Computed values

compound  space group  case  functional  remark  defect formation enthalpy ΔH_f [eV]
HgZn2SeTe2  I-4m2  neutral V_{Te} center, 30-atom cell, from the pure elements  LAK  doubtful: it includes the strain energy of another functional's geometry  0.63